Calculated properties

Ga3AlN4 [P3m1], neutral Li interstitial, under +3% of biaxial strain in the (0001) plane, 32-atom cell, from the pure elements; PET-OMat-S (machine-learned potential); E_f 1.36 eV
Cd5STe4 [Cm], neutral point defect V_Cd (site 2 of 5), 30-atom cell, chemical potentials of the pure elements; DFT (PBE); E_f 2.69 eV
LiMnAs [P4/nmm], neutral point defect V_Mn, 24-atom cell, chemical potentials of the pure elements; DFT (PBEsol); E_f 1.22 eV
inverse spinel Mg2TiO4 [Imma], neutral point defect Mg_Ti, 28-atom cell, chemical potentials of the pure elements; DFT (PBE); E_f 6.32 eV